{"compound": "otherwise clean Si(001)-2×1, strained by −1.5% in its plane", "system": "reaction SiH2Cl* → SiH2* + Cl* (decomposition of an adsorbed fragment; the group's Cl moves to a surface Si atom that is three or more bonds from its site, and its Si atom bonds to a surface Si atom that is two bonds from its site) at the two atoms of one dimer (Si-SiH2Cl and Si-Cl), 2.29 nm² cell", "method": "transition-state theory on rev-vdW-DF2//r²SCAN+rVV10", "remark": "r2SCAN+rVV10 missed its lab check on barriers; a state with two lone dangling bonds may have a lower, spin-polarized form", "log10 of the rate constant in s⁻¹ at 400 °C": 8.0, "log10 of the rate constant in s⁻¹ at 600 °C": 8.8, "log10 of the rate constant in s⁻¹ at 800 °C": 9.4, "log10 of the rate constant in s⁻¹ at 1000 °C": 9.8}
{"compound": "GaP", "system": "C replacing Ga, in the growth that favours it most, with chemical potentials relative to the elements of 0 eV for C and -1.05 eV for Ga", "method": "r²SCAN with HSE06 band edges", "remark": "not checked against measurements", "defect formation energy at the valence band maximum (q = +1) [eV]": 2.90, "defect formation energy at the valence band maximum (q = 0) [eV]": 3.91, "defect formation energy at the valence band maximum (q = -1) [eV]": 5.29, "ΔH_f (E_F = E_VBM + E_g/2) [eV]": 3.91}